## PAsO4 [Pnma, No. 62], freestanding sheet, 1L
r²SCAN+D3(BJ) results
cleaving energy: 0.92 J/m^2

## As [Cmce], sheet, 3 layers
LDA results
cleaving energy: 0.50 J/m^2

## γ-gallium selenide [R3m, No. 160], freestanding sheet, 1L
PET-OMAD-S+D3(BJ) (machine-learned potential) results
cleaving energy: 0.48 J/m^2

## HfSSe [P3m1, No. 156], freestanding sheet, N = 3 layers
PBE+D3(BJ) results
cleaving energy: 0.44 J/m^2

## ordered GaTe0.5Se0.5 [Cm, No. 8], freestanding sheet, 1L
PBE+D3(BJ) results
cleaving energy: 0.31 J/m^2

## ordered Hf0.5Zr0.5SeTe [P2/m, No. 10], freestanding sheet, 1L
PBE+D3(BJ) results
cleaving energy: 0.48 J/m^2

## HfZrS2Te2 [Pm], sheet, 2 layers
optB88-vdW results
cleaving energy: 0.38 J/m^2

## ordered W0.5Mo0.5Se2 [C2/m, No. 12], freestanding sheet, 1L
PBE+D3(BJ) results
cleaving energy: 0.57 J/m^2

## Ta2PdS6 [C2/m], sheet, 1 layer
PBE+D3(BJ) results
cleaving energy: 0.51 J/m^2

## ordered Hf0.5Ti0.5Se2 [C2/m, No. 12], freestanding sheet, N = 3 layers
r²SCAN+D3(BJ) results
cleaving energy: 0.40 J/m^2

## AgBiOCl2 [Cmcm, No. 63], freestanding sheet, N = 2 layers
r²SCAN+D3(BJ) results
cleaving energy: 0.87 J/m^2

## 1T-titanium ditelluride, freestanding sheet, 1L
PBE+D3(BJ) results
cleaving energy: 0.64 J/m^2

## cadmium chloride [R-3m, No. 166], freestanding sheet, N = 2 layers
revPBE+D3(BJ) results
cleaving energy: 0.29 J/m^2

## tungsten hafnium selenide WHfSe4 [Cm, No. 8], freestanding sheet, N = 2 layers
rev-vdW-DF2 results
cleaving energy: 0.38 J/m^2

## BN [P-6m2], sheet, 4 layers
rVV10 results
cleaving energy: 0.47 J/m^2

## ordered Hf0.6Zr0.4S2 [C2/m, No. 12], freestanding sheet, 1L
SevenNet-l3i5+D3(BJ) (machine-learned potential) results
cleaving energy: 0.38 J/m^2